Computed values

## InB4N5 (space group Imm2)
GFN1-xTB (tight binding) results
remark: doubtful: it relaxed to a cell whose proportions differ from the given one's by over 8%
lowest zone-center optical phonon frequency (negative if imaginary): -418.0 cm-1

## cubic Ca$_{2}$AlTaO$_{6}$ (space group Fm$\bar{3}$m)
GGA-PBEsol results
computed E$_{gap}$: 3.54 eV

## triclinic C$_{4}$H$_{4}$GaI$_{3}$N$_{2}$ (space group P$\bar{1}$), (001) biaxial strain, ε = +1.6%
rVV10 results
remark: doubtful
hole conductivity effective mass (directional harmonic mean): 1.875 m₀

## TlHCl2 (space group P21/m)
r2SCAN+rVV10 results
remark: doubtful: it relaxed to a cell whose proportions differ from the given one's by over 8%
heat of formation: -0.89 eV atom⁻¹

## monoclinic BeSnPBi (space group Cc)
PET-OMAD-S (machine-learned potential) results
K$_{0}$: 57 GPa

## CdS (space group R3m)
HSE results
a: 4.169 angstrom
lattice constant c: 50.90 angstrom
mass density: 4.696 g cm⁻³
mean nearest-neighbor separation: 2.549 angstrom
min. S–1NN distance: 2.548 angstrom
longest S bond length in the first coordination shell: 2.556 angstrom
lab value: CdS (P63mc): density = 4.84 g/cm³ (300 K)

## rhombohedral Hf$_{3}$Cr$_{2}$C$_{2}$N$_{3}$ (space group R3m)
GGA-PBEsol results
DOS within ~0.2 eV of E$_{F}$: 0.416 states/eV per atom
spin polarisation of the electronic states near the Fermi level: 26.70 %
maximum spin magnetic moment on a single atom: 2.229 μB

## N-niobium pentoxide, (100) biaxial strain, ε = -1.5%
r²SCAN results
electron effective mass: 0.70 m₀
lab value: Nb2O5 (α): electron mass = 4 m_e (oxygen-deficient, n-type, Seebeck effect)